Calculated properties

Ge monolayer on Si(001)-(2×1), bare except at the reaction site, reaction Si2H5* → SiH2* + SiH3* (decomposition of an adsorbed fragment; the group's SiH3 moves to a surface Ge atom that is three or more bonds from its site, and its Si atom bonds to a surface Ge atom that is two bonds from its site) at the two atoms of one dimer (Ge-Si2H5 and Ge-H), 2.36 nm² simulation cell / rev-vdW-DF2//r2SCAN+rVV10 (remark: r2SCAN+rVV10 missed its lab check on barriers; a lower path may exist; a state with two lone dangling bonds may have a lower, spin-polarized form) / Ea 2.12 eV / reverse reaction barrier 1.65 eV
a-SiO2 with 4.1 Si-CH3 groups/nm², etch step (*O)3Si(CH3) + HF(g) + NH3(g) → (*O)3SiF + CH4(g) + NH3(g) (HF replacing CH3, with NH3 as the proton's relay), Si site, reactant r(Si-O) = 1.61, 1.64, 1.66 Å and r(Si-C) = 1.84 Å, rupture of the 1.84 Å bond, A_cell = 1.45 nm² / HSE06-D3(BJ)//r2SCAN+rVV10 with a ωB97M-V cluster correction (remark: r2SCAN+rVV10 missed its lab check on barriers; a higher saddle may lie on the way; may include the release of crowding strain; one patch of a glass that a learned potential made; one site of one small amorphous model; the saddle covers only a later part of the step) / activation energy from the adsorbed state 1.85 eV / transition state energy ETS referenced to the free reactants 0.78 eV
β-Si3N4(0001) (NH2: 6.0 nm⁻², NH: 6.0 nm⁻²), etch step (*N)2(*NH)SiH + HF(g) → (*N)2(*NH)SiF + H2(g) (HF replacing H), lateral cell size: 1.50 nm² / HSE06-D3(BJ)//r2SCAN+rVV10 with a CCSD(T) cluster correction (remark: r2SCAN+rVV10 missed its lab check on barriers) / activation energy from the adsorbed state 1.77 eV / transition state energy ETS referenced to the free reactants 1.33 eV / reverse activation barrier with respect to the adsorbed final state 2.93 eV
(2×1)-reconstructed Si(100) surface with each dimer atom capped by a single H, etch step (*Si)2(*SiH)SnF + HF(g) → (*Si)2SnF2 + *SiH2 (HF breaking the Sn-Si dimer bond; Sn in place of the reacting Si atom), lateral cell size: 1.18 nm² / r2SCAN+rVV10 (remark: this method missed its lab check on barriers) / activation energy from the adsorbed state 1.35 eV / transition state energy ETS referenced to the free reactants 0.71 eV / activation energy of the reverse reaction 1.29 eV